Computed values

| compound | space group | functional | energy relative to the C2/m order with 57% unlike pairs [meV/atom] |
|---|---|---|---|
| Sc2GaAl3N6 | Cm | PET-OMAD-S (machine-learned potential) | -18.32 |